DFT results

crystal, symmetry, case, experimental value, method, remark, formation energy per atom [eV/atom]
Mn5CoSiAs3, Cmc21, -, -, DFT (PBE), -, -0.16
C₃Si, P4̄m2, -, -, PET-OMAD-S (machine-learned potential), -, 0.39
CaGa₃H₃Sn₃Sr₂, R3, -, -, DFT (PBE), -, -0.41
NiBN2, P-6m2, -, -, DFT-LDA, doubtful: it includes the strain energy of another functional's geometry, 0.13
ordered Ga₀.₅Al₀.₁₂₅In₀.₃₇₅As, R3m, -, -, DFT-LDA, -, -0.26
BaSrTi2S6, P-6m2, -, -, DFT-LDA, doubtful: it includes the strain energy of another functional's geometry, -1.75
Ti2NbCN2, I4mm, -, -, PET-OMat-S (machine-learned potential), -, -1.25
tungsten rhenium sulfide (WReS₄), P6̄m2, -, -, DFT (PBE), doubtful: it includes the strain energy of another functional's geometry, -0.53
SnGeSSe3, P3m1, -, -, PET-MAD-S 1.6+D3(BJ) (machine-learned potential), -, -0.33
Cd₃PSb, Pmm2, -, -, DFT (PBEsol), -, 0.07
indium gallium phosphide (In₂GaP₃), Imm2, -, -, vdW-DF2, -, -0.27
thallium aluminum hydride (TlAlH₄), I4/mcm, -, -, DFT (PBE), -, 0.13
N₂OTi₂, Cmc2₁, -, -, SevenNet-0 (machine-learned potential), -, -1.86
ordered Ge₀.₃₇₅Si₀.₆₂₅, R3m, -, -, WC, doubtful: it includes the strain energy of another functional's geometry, 0.02
ordered Mg₀.₅Zn₀.₅Se, R3̄m, -, -, r2SCAN meta-GGA, doubtful: it includes the strain energy of another functional's geometry, -0.97
tin oxide (SnO), F4̄3m, -, "SnO (P4/nmm): formation enthalpy = -285.8 kJ/mol, or -1.481 eV/atom (298 K)", vdW-DF, -, -1.05
yttrium manganese phosphide (Y₂Mn₁₂P₇), P6̄, -, -, DFT (PBE), -, -0.71
pre-perovskite O₃PbTi, I4/m, -, O3PbTi (P4mm): formation enthalpy = -1195 kJ/mol (298 K), rVV10, doubtful: it includes the strain energy of another functional's geometry, -2.53
magnesium copper oxide (Mg₂CuO₃), Immm, -, -, PW91, doubtful: it includes the strain energy of another functional's geometry, -1.75
AuAg, P-6m2, -, "Ag0.5Au0.5 (alloy, Fm-3m): formation enthalpy = -0.95 kcal/mol (solid solution)", DFT-LDA, -, -0.03
KAlSn2O6, P4/mmm, -, -, DFT (PBEsol), -, -1.43
WTe2, -, sheet, -, r2SCAN meta-GGA, doubtful: it includes the strain energy of another functional's geometry, -0.09
lanthanum copper silicide (La₂CuSi), P4/mmm, -, -, MACE-MPA-0 (machine-learned potential), -, -0.34
intermetallic MoMn₆Co, P6̄m2, -, -, DFT (PBE), doubtful: it includes the strain energy of another functional's geometry, 0.13
intermetallic Ni₃AgCu₂Sn₂, Pmm2, -, -, PET-OMat-S (machine-learned potential), -, -0.03
ordered Si₀.₅Ge₀.₁₂₅Sn₀.₃₇₅, P2, -, -, DFT-LDA, doubtful: it includes the strain energy of another functional's geometry, 0.13
MgZn6Se7, R3m, -, -, PBE+D3(BJ), doubtful: it includes the strain energy of another functional's geometry, -0.65
Fe₃O₁₆P₄V, Pm, -, -, PBE+U, -, -2.42
cadmium vanadium fluoride (CdV₂F₁₂), I4̄2d, -, -, PBE+U, -, -2.77
ordered HfGe₀.₅Sn₀.₅, R3m, -, -, DFT (PBEsol), -, -0.27
H₂InO₂Tl, Amm2, -, -, rev-vdW-DF2, -, -0.78
ordered Sc₀.₅Ga₀.₅N, C2/m, -, -, DFT-LDA, -, -1.29